H2S on the SrO-terminated, hydroxylated tetragonal SrTiO3(001) surface (3.3 nm⁻² OH bridging two Sr atoms, 3.3 nm⁻² lattice OH) (undissociated, 0.83 molecules/nm²) was studied in r²SCAN+rVV10 (remark: the real surface's reconstruction is left out; the surface is metastable, as it has a lower form; at best metastable, as a reacted form is lower in r2SCAN+rVV10), where its length of the shortest adsorbate-to-surface S-Sr bond equals 3.38 Å, its min. d(H···O), H-bond with the adsorbed molecule's S-H as the donor equals 1.63 Å and its largest adsorption-induced change in S-H bond length equals 0.080 Å.